crystal, space group, system, method, remark, formation energy [eV atom⁻¹], observed
ordered Sn1.5Ge1.5N4, "Pm, monoclinic", -, PBEsol, -, 0.07, -
PtSnTe4, "P2/m, monoclinic", -, PBE, doubtful: it includes the strain energy of another functional's geometry, -0.22, -
FeRuSi4, "P4/mmm, tetragonal", -, PET-OMat-S (machine-learned potential), -, -0.28, -
Zr3Sr5Si8, "C2, monoclinic", -, vdW-DF-cx, doubtful: it includes the strain energy of another functional's geometry, -0.50, -
copper(I) nitride (Cu3N), "P6322, hexagonal", -, SevenNet-l3i5 (machine-learned potential), -, 0.42, Cu3N (Pm-3m): formation enthalpy 75 kJ/mol (298 K)
TaVC2, "P-6m2, hexagonal", -, PBE, -, -0.40, -
Cu2GeO2, "C2/c, monoclinic", -, PBE, -, -0.67, -
CoPbOSe, "Cmcm, orthorhombic", -, PBEsol, -, -0.48, -
24R-silicon carbide, "R3m, rhombohedral", -, PBEsol, -, -0.27, "SiC (cubic, beta, F-43m): formation enthalpy -65.3 kJ/mol (298.15 K)"
Al2GaInN4, "Pmm2, orthorhombic", -, PET-OMAD-S (machine-learned potential), -, -0.67, -
ordered Ru2Si0.5Ge0.5, "P-6m2, hexagonal", -, PBEsol, -, -0.05, -
trigonal dititanium carbide, "R-3m, rhombohedral", -, LDA, doubtful: it includes the strain energy of another functional's geometry, -0.69, -
Co3FeSi4, "R3, rhombohedral", -, TPSS, doubtful: it includes the strain energy of another functional's geometry, -0.64, -
ordered Mg0.25Zn0.75O, "Amm2, orthorhombic", -, PBE, -, -1.73, -
Mg2SnSiO6, R3, -, r²SCAN, doubtful: it includes the strain energy of another functional's geometry, -2.64, -
Pb3Hg3Sb2WO14, P321, -, r²SCAN, doubtful: it includes the strain energy of another functional's geometry, -1.21, -
CoPd2PtSi4, "Pm, monoclinic", -, LAK, doubtful: it includes the strain energy of another functional's geometry, -0.35, -
ZrMnNaF7, "Cmcm, orthorhombic", -, PBE+U, -, -3.54, -
copper indium oxide (CuInO2), "P4mm, tetragonal", -, PBE+D3(BJ), -, -0.74, -
dicalcium stannide (Ca2Sn), "P63/mmc, hexagonal", -, PBE, -, -0.69, -
ordered Hf0.75Zr0.25O2, "C2/c, monoclinic", -, RPBE, doubtful: it includes the strain energy of another functional's geometry, -3.28, -
B2NP, Cm, -, PET-OMat-S (machine-learned potential), -, -0.31, -
Sr2CuWO6, Fm-3m, -, MS2, doubtful: it includes the strain energy of another functional's geometry, -2.26, -
Sn2W2MoS10, -, sheet, optB88-vdW, doubtful: it includes the strain energy of another functional's geometry, -0.47, -
GeZn2O4, I-42m, -, PBEsol, doubtful: it includes the strain energy of another functional's geometry, -1.55, -
LaGeAlTiO6, "F-43m, cubic", -, SCAN, -, -2.98, -
TiMoN2, "C2, monoclinic", -, PET-OMat-S (machine-learned potential), -, -1.00, -
VCo3GeSi3, R3, -, r²SCAN, doubtful: it includes the strain energy of another functional's geometry, -0.26, -
InBP2, "P3m1, trigonal", -, PBEsol, -, 0.15, -
LiAgMn2O4, P2/m, spins ferromagnetic, PBE, -, -1.40, -
AuIrTi6, "Pm-3, cubic", -, MACE-MPA-0 (machine-learned potential), -, -0.47, -
PZT 50/50 (Pb2ZrTiO6), "P4mm, tetragonal", -, rSCAN, doubtful: it includes the strain energy of another functional's geometry, -2.63, -